Computed values

Within MACE-MPA-0+D3(BJ) (machine-learned potential), Ag2Cs4AsP (space group Amm2) (remark: without LO-TO splitting) is found to have a top zone-centre optical mode of 294 cm^-1.

Ga2SeSTe (space group Cc) was studied in LAK, where its 50th-percentile optical transition energy equals 5.508 eV.

BeZnSe2 (space group Pmc21) was studied in r²SCAN, where its V/N equals 19.9 Å^3/atom.

Y2Ag5Si2 (space group P4/mmm) was studied in SevenNet-l3i5 (machine-learned potential), where its E_form equals -0.27 eV/atom.

Ti3Ca4O10 (space group I4/mmm) was studied in r²SCAN, where its harmonic mean of the directional hole effective masses equals 1.297 m₀.

Pt2Nb3TaSi4 (space group Cm) was studied in r²SCAN, where its V/N equals 15.2 Å^3/atom.

Within HSE06+D3(BJ), Sb2Sc2Se3Te3 (space group R3m) is found to have a computed lowest direct bandgap of 0.830 eV.

Within PBEsol, CuLuO2 (space group P6_3/mmc) (remark: without LO-TO splitting) is found to have a top zone-centre optical mode of 738 cm^-1.

Sc3InN3Sb (space group P3m1) was studied in HSE06, where its electronic DOS in a window of about ±0.2 eV centered on the Fermi energy equals 0.208 states/eV per atom.

Within MACE-MPA-0 (machine-learned potential), Al2Cu2PtCoZr2 (space group P-4m2) (remark: doubtful: the cell is unstable against strain in DFT) is found to have an incompressibility of 154 GPa.

GaZnLiRh (space group Pm) (+0.75% [001] uniaxial strain) was studied in MACE-MPA-0 (machine-learned potential), where its V/N equals 14.2 Å^3/atom.

IrHfLiGe (space group F-43m) was studied in HSE06 (remark: without LO-TO splitting), where its top zone-centre optical mode equals 403 cm^-1.

Within SevenNet-0 (machine-learned potential), AlCuNiHf (space group P-3m1) is found to have an E_form of -0.51 eV/atom.

Experiment gives BaS (Fm-3m) a bulk modulus of 55.6 GPa. BaS (space group P63/mmc) was studied in HSE06, where its incompressibility equals 43 GPa.

Within MS2, Sn3In3Au4 (space group P3m1) (remark: doubtful: it includes the strain energy of another functional's geometry) is found to have an E_form of -0.24 eV/atom.

Within SevenNet-l3i5 (machine-learned potential), Ni2Ag2In5Bi (space group P3m1) is found to have a V/N of 21.7 Å^3/atom.

Within r²SCAN, WMoCa6O12 (space group R-3) (+3% [11-20] uniaxial strain) is found to have a computed band-gap energy of 3.07 eV.

Within PET-OMat-S (machine-learned potential), Cd7Se6Te (space group C2/m) is found to have a V/N of 24.5 Å^3/atom.

Within PBEsol, Pd3RuGe4 (space group Pm) ((001)-plane biaxial strain: +1%) is found to have a V/N of 15.5 Å^3/atom.

Within PBEsol, Pt4Fe3Si (space group I4/mmm) is found to have an E_form of -0.29 eV/atom.

Within PET-OMat-S (machine-learned potential), ZnMn2GeO6 (space group R3) is found to have a V/N of 10.6 Å^3/atom.

Within r²SCAN, niobium(IV) fluoride (space group I4/mmm) is found to have an electronic DOS in a window of about ±0.2 eV centered on the Fermi energy of 0.409 states/eV per atom.

Within r2SCANh, CdTe2O5 (space group C2/c) is found to have a computed band-gap energy of 3.27 eV.

Within HSE06, AlAu4Ag4 (space group Cm) ((001)-plane biaxial strain: -1%) is found to have a V/N of 17.2 Å^3/atom.